DFT results

With r2SCAN molecular dynamics, we obtain for the recoil ejection of MoF from the surface of clean Mo(110) + 3.6 F/nm² (kick along the outward normal to the group MoF as a whole with ligands that it shared with its neighbours, which has 10 Mo-Mo and 2 F-Mo bonds to the surface and whose Mo lies 1.43 Å below the highest atom, 0.84 nm² cell at 0 K, one trajectory after a recoil of 9.093 eV) a force pulling the MoF fragment back toward the surface at 14.61 fs of 3.61 eV/Å, a force pulling the MoF fragment back toward the surface at 29.61 fs of 3.32 eV/Å, a force pulling the MoF fragment back toward the surface at 46.19 fs of 2.24 eV/Å, a force pulling the MoF fragment back toward the surface at 64.3 fs of 2.22 eV/Å, a force pulling the MoF fragment back toward the surface at 85.42 fs of 2.07 eV/Å and a force pulling the MoF fragment back toward the surface at 114.84 fs of 1.53 eV/Å.